| Formula | System | Functional | Remark | Result |
|---|---|---|---|---|
| (101) surface of α-cristobalite SiO2 with 4.9 Q³ silanols/nm² | band of the O-H stretch of hydrogen-bonded OH bonded to Si (one mode per cell) at the reacting site before the step Hf-O-H* + Hf(NMe2)4 → Hf-O-Hf(NMe2)3* + HNMe2 (earlier: HfCl4 binds at O-H and loses Cl as HCl, then H2O replaces the grafted group's Cl with OH, releasing HCl (three times)), 1.6 nm² cell | rev-vdW-DF2 | not checked against measurements | infrared intensity per cell for polarization perpendicular to the surface 240 km/mol |
| bare Si(100), with buckled dimers (p(2×2)) | band of the rock of CH3 bonded to N (mixed with the bend of CH bonded to two C and Hf; antisymmetric N-C stretch of CH3 bonded to N; the 2nd highest in wavenumber of 3 such; 8 modes per cell) at the reacting site after the step HfCp(NMe2)3 → Hf(C5H5)(NMe2)2* + NMe2*, 1.2 nm² cell | DFT-PBEsol | not checked against measurements; the product may have lower forms; rough, from few k-points | IR intensity per cell summed over both in-plane directions 170 km/mol |